At the HSE06 on r2SCAN geometries level, a Zn atom (bonded to 4 O; 2.01 Å from the defect) at an O vacancy (charge +2; the missing O was bonded to 1 In, 1 Ga and 1 Zn; nearest metals In at 1.9 Å, Zn at 2.0 Å, Ga at 2.5 Å, Ga at 3.1 Å and Ga at 3.3 Å) in amorphous InGaZnO₄ generated with a cooling rate of 270 K/ps (remark: such values missed their lab check; a learned potential made the glass) shows a QCC C_Q for Zn-67 of -23.4 MHz.